{"formula": "indium-doped cubic-phase ZnS (F-43m) (In on 3.12% of Zn sites, 8.0×10²⁰ In atoms per cm³)", "case": "periodic dopants in the neutral charge state, lattice vectors of the r2SCAN-relaxed undoped host, spin-orbit effects omitted", "xc": "r²SCAN", "remark": "not checked against measurements; its carriers are neither clearly free nor bound", "calculated average energy of the spin-majority In s gap state, referenced to the valence-band maximum [eV]": 2.57, "calculated majority-spin In s gap-level bottom above the VBM [eV]": 2.34, "calculated upper edge of the majority-spin In s in-gap level relative to the VBM [eV]": 2.63, "occupation of the in-gap In s level in the majority-spin channel [%]": 97, "fraction of the majority-spin In s in-gap state localized on In [%]": 44}